Crystal; Space group; System; Functional; Mean radial displacement of the defect's first coordination shell (positive outward) [Å]; Displacement d_max of the most displaced host atom [Å]
Sc3GaN4; Cmmm; neutral Sc-on-Ga antisite defect, supercell size: 32 atoms; DFT-r2SCAN; 0.024; 0.046
CTAS (Ca3Al3Si2TaO14); -; neutral Ca vacancy, supercell size: 46 atoms; DFT-r2SCAN; 0.191; 0.471
MgMoPt6; P4/mmm; neutral Pt vacancy (next to 4 Mo and 8 Pt), supercell size: 32 atoms; DFT-r2SCAN; -0.072; 0.099
RbKI2O6; Pm; neutral O vacancy (3-fold site), supercell size: 30 atoms; DFT-HSE06; -0.272; 0.538
Pd4Ni; R-3m; neutral Ni vacancy, supercell size: 35 atoms; DFT-r2SCAN; -0.011; 0.050
Ti6PtNiSi8; Pm; neutral Ti vacancy (site 3 of 6), 32-atom cell; DFT-PBEsol; -0.082; 0.565
KB2TaO6; Pmn2_1; neutral O vacancy (site 3 of 4), supercell size: 40 atoms; DFT-r2SCAN; -0.193; 0.954
Ta2Ti3C5; R-3m; neutral C vacancy (next to 6 Ti), supercell size: 40 atoms; DFT-r2SCAN; 0.091; 0.097
GaAl3P3Sb; P3m1; neutral Ga vacancy, supercell size: 32 atoms; DFT-r2SCAN; -0.051; 0.162
MgCd4Zn3S8; Cm; neutral S vacancy (site 8 of 8), 32-atom cell; DFT-HSE06; -0.098; 0.693
Cd4Zn3SeTe6; R3m; neutral Cd vacancy (site 1 of 4), supercell size: 42 atoms; DFT-r2SCAN; -0.278; 0.303
MgZnSn3O8; Cm; neutral O vacancy (site 3 of 6), supercell size: 26 atoms; DFT-HSE06; -0.049; 0.171